Calculated properties

Task: estimate the optB88-vdW//rev-vdW-DF2 result for a single H atom bound to the Ir(211) slab already carrying 1.6 C2H5C5H4 fragments per nm² (slab area 1.82 × 10⁻¹⁴ cm² per cell) (remark: the same calculation in rev-vdW-DF2 missed its lab check on clean surfaces; the clean surface's cell may differ in width).
Answer: shift in adsorption energy vs. the clean surface (positive if weaker) 0.00 eV

Q: What does r2SCAN give for Hf interstitial migration in Ta₄N₅ (#87) (remark: not checked against measurements)?
A: The activation energy for migration in the [001] direction is 5.39 eV, the upper limit on the migration energy for diffusion in all three dimensions is 5.50 eV and the formation energy of the highest transition state for Hf migration, referenced to bulk Hf is 4.57 eV.

Task: estimate the r2SCAN result for Rh (rhodium) (#225) (shear plane (001), shear direction [110], remaining stresses zero) (remark: past the first instability in r2SCAN).
Answer: change in volume when sheared to 14% strain 1.9 %, change in volume when sheared to 17.5% strain 2.8 %, change in volume when sheared to 18.6% strain 3.0 %, change in volume when sheared to 21% strain 3.7 % and change in volume when sheared to 24.5% strain 4.6 %

Task: estimate the r²SCAN+rVV10 result for a T-phase (P4mm) BaTiO₃ (001) layer between two grounded Fe (001) contacts (16 cation planes thick, ending in TiO2 below and BaO above, bcc Fe strained to fit the film, abrupt single-domain model, polarized away from the top interface, at the interface that the polarization points toward) (remark: not checked against measurements).
Answer: density of atomic contacts across the interface between film-side O and electrode-side Fe 12.7 per nm², shortest distance from a film oxygen atom to an electrode iron atom 1.93 Å, average O(film)–Fe(electrode) contact distance 1.93 Å, density of atomic contacts across the interface between film-side Ti and electrode-side Fe 31.8 per nm², shortest distance from a film titanium atom to an electrode iron atom 2.73 Å and average Ti(film)–Fe(electrode) contact distance 2.84 Å

Task: estimate the optB88-vdW on rev-vdW-DF2 geometries result for an ordered monolayer of the phosphonic acid C10H6F17O3P (R-PO(OH)2 → RPO3H* + H*, R = 1H,1H,2H,2H-perfluorodecyl, H* on a surface anion) on bare α-Al2O3(1-102) (2.74 molecules per nm², 2 per cell) (remark: not checked against measurements; protons moved, so the layer isn't quite the equation's product).
Answer: monolayer formation energy per molecule from the uncoated substrate and the vapor (negative values favorable) -5.22 eV

Q: What does HSE06 give for the oxygen vacancy with an added fluorine atom near the interface of amorphous Al₂O₃ deposited on β-Ga₂O₃(2̄01) (in the amorphous Al₂O₃, 5.0 Å away from interface 1) (remark: one site in one model; shallow levels aren't counted)?
A: The stable charge across the gap of β-Ga2O3 is 1 e.

Q: What does HSE06 give for a defect pair of H in an interstitial position and the N vacancy in beta-silicon nitride (nitrogen site having 3 silicon neighbours, mean distance 1.74 Å, excess of spin-up over spin-down worth 0 μB at charge -2 and 1 μB at charge -3) (remark: such energies were too low in their lab check)?
A: The vertical electron photoionization energy of the defect in charge state -3 is 1.25 eV and the classical (Franck-Condon) emission energy for radiative hole capture at charge -3 is 4.52 eV.

Q: What does optB88-vdW//rev-vdW-DF2 give for the reaction Al(hfac)(CH3)* → Al(CH3)* + hfac* on Al/Cu-terminated θ-CuAl2(101) (hfac: hexafluoroacetylacetonate) (remark: the same calculation in rev-vdW-DF2 missed its lab check; the saddle has no imaginary mode on a rigid slab)?
A: The forward barrier Ea,fwd, referenced to the adsorbed reactant is 1.41 eV.

Q: What does rev-vdW-DF2 give for solid In2(C5H10N)2(Me)4 (C5H10N has SMILES [NH-]C1CCCC1) (molecular crystal, space group P21, hypothetical packing copied from the Al analogue) (remark: the real compound may be bridged, and far less volatile)?
A: The ⟨In–C⟩ is 2.182 Å, the ⟨In–N⟩ is 2.250 Å, the shortest intermolecular carbon–hydrogen contact distance is 2.54 Å, the shortest intermolecular hydrogen–hydrogen contact distance is 2.18 Å, the shortest intermolecular nitrogen–carbon contact distance is 3.55 Å and the shortest intermolecular indium–carbon contact distance is 4.25 Å.

Task: estimate the PBEsol result for the band of the bend of OH bonded to Si (mixed with the Si-O stretch of OH bonded to Si; motion of the slab's own bonds; 5 modes per cell) at the reacting site after the step Hf-O-H* + ZrCl4 → Hf-O-ZrCl3* + HCl (earlier: HfCl4 binds at O-H and loses Cl as HCl, then H2O replaces the grafted group's Cl with OH, releasing HCl (three times)) on α-cristobalite SiO₂(101) surface with 4.9 single silanol groups per nm² (computational cell 1.6 nm² in area) (remark: not checked against measurements; the product may have lower forms).
Answer: infrared band strength per cell for out-of-plane polarisation 230 km/mol

Task: estimate the HSE06 result for complex of one oxygen vacancy and 2 fluorine atoms near the a-SiO₂/a-InGaZnO₄ interface (in the amorphous SiO₂, 1.6 Å away from interface 1) (remark: one site in one model; not checked against measurements).
Answer: binding energy of 2 F atoms relative to separate interstitials 3.8 Å into amorphous SiO₂ (positive if bound), Fermi level at the amorphous InGaZnO₄ valence-band edge 3.28 eV

Q: What does HSE06 (partly with r²SCAN force constants) + T-matrix give for interstitial As in zinc-blende GaP (F-43m) (charge -1) (remark: not checked against measurements; the defect's scattering is probably a little low; a charged defect's resonance can depend on the cell's size; from a small supercell, whose images affect the defect strongly)?
A: The lowest resonance frequency in phonon scattering from the phase shifts, including broad resonances is 1.7 THz.

Q: What does r²SCAN+rVV10 give for one H2 molecule in Hf₂Si₂O₅N₂ with an amorphous structure (energetically preferred site in one glass model, centered 2.59 Å from the nearest atom of the unperturbed network, closest approach H–Hf at 2.58 Å, guest at rest) (remark: a learned potential made the glass)?
A: The highest harmonic eigenfrequency of the guest with the glass immobilised is 4170 1/cm, the harmonic vibrational frequency of the guest's 2nd highest mode with the glass atoms frozen is 690 1/cm, the harmonic vibrational frequency of the guest's 3rd highest mode with the glass atoms frozen is 350 1/cm, the 4th highest harmonic frequency from the guest-only partial Hessian is 340 1/cm, the 5th highest harmonic frequency from the guest-only partial Hessian is 250 1/cm and the 6th highest harmonic frequency from the guest-only partial Hessian is 190 1/cm.

Task: estimate the r2SCAN result for an O atom (bonded to 2 In and 2 Zn; 3.93 Å from the defect) at interstitial H (charge +1; as a hydroxyl; nearest metals Zn at 2.4 Å, In at 2.7 Å, In at 2.7 Å, Zn at 2.9 Å and Zn at 3.0 Å) in amorphous In-Ga-Zn oxide (In:Ga:Zn = 2:1:3) (remark: such values missed their lab check; a learned potential made the glass).
Answer: NQCC C_Q for ¹⁷O -1.85 MHz and EFG asymmetry parameter η 0.23

Task: estimate the optB86b-vdW result for the ML PtS₂/ML Ga₂Te₃ vdW heterostructure (Ga₂Te₃ in the polar α-In₂Se₃ phase) (2×2 top layer, 30° interlayer rotation, √3×√3 polar bottom layer strained to fit, its intrinsic dipole pointing away from PtS₂ above its sixfold side) (remark: not checked against measurements; rough, as the gap is nearly or fully closed).
Answer: electrostatic potential step ΔV (upper minus lower vacuum) -0.962 V

Q: What does rev-vdW-DF2 with HSE06 band edges give for a Bi-on-Al substitution in In₃AlAs₄ (#215) (ordered alloy, chemical potentials referenced to the elemental phases) (remark: not checked against measurements)?
A: The E_form (EF at midgap) is 2.20 eV and the most stable charge state with the Fermi level at midgap is 1 e.